First-principles data

Interstitial H next to interstitial O in diamond cubic Si [Fd-3m] (charge 0, spin 1/2, about Cs symmetry, nucleus: Si with 4 Si at 2.35 to 2.36 Å, 5.68 Å from the atom with the most spin, mean of 2 alike) was studied in r2SCAN on HSE06 geometries (remark: this charge is never the stable one; probably depends on the cell's size), where its net spin on the atom (in its Voronoi cell) equals 0.018 electrons.